First-principles data

compound & system & functional & remark & Bader charge of N (ground state) [e] & Bader charge of N (with the core hole, counting its charge) [e] & adsorbate's gain of Bader electrons with the core hole (which overstates the charge transfer) \\
\hline
bare amorphous InGaZnO4 & N atom (in C6H15InN; bonded to 3 C and In) of reacted (3-dimethylaminopropyl)dimethylindium (split into C6H15InN (on O) and CH3 (on In)), coverage 0.86 per nm² & r²SCAN on r²SCAN+rVV10 geometries & one small patch, and a learned potential made the glass; other products may be lower & -1.17 & -1.16 & 0.10 \\